formula & space group & functional & lowest optical phonon at the zone centre (negative if imaginary) [cm⁻¹] \\
\hline
Ag$_2$O$_6$TeZn$_2$ & C2/m & GGA-PBEsol & 57.38 \\